Simulation summary

At the r2SCAN level, Cs2Ca2TeO6 (space group R-3) shows an E_f of -2.2 eV/atom.

At the r2SCAN level, Mn4 Si2 Tm1 (space group P4₂/mnm) shows an E_f of -0.5 eV/atom.

According to r2SCAN, Ba1 Gd1 Ge2 Zn2 (space group P3̄m1) has an E_f of -0.7 eV/atom.

According to r²SCAN+rVV10, Ba1 Cl1 S1 (space group Immm) has an E_f of -2.3 eV/atom.

At the r2SCAN level, Fe7Ni3 (space group P4/mmm) shows an E_f of 0.0 eV/atom.

At the r2SCAN level, NbNi4As2 (space group P42/mnm) shows an E_f of -0.3 eV/atom.

According to r2SCAN, H1 K2 N1 O6 S2 (space group C2/c) has an E_f of -1.5 eV/atom.

At the r²SCAN+rVV10 level, Mg3Te2Se (space group Cc) shows an E_f of -1.2 eV/atom.

At the r2SCAN level, SrAuP (space group P63/mmc) shows an E_f of -1.1 eV/atom.

According to r2SCAN, Mn1 Ni1 V2 (space group Fm3̄m) has an E_f of -0.1 eV/atom.

According to r2SCAN, AgCrTiS4 (space group I212121) has an E_f of -1.1 eV/atom.

According to r²SCAN+rVV10, Ac2 Ge2 Te1 (space group Cmmm) has an E_f of -1.1 eV/atom.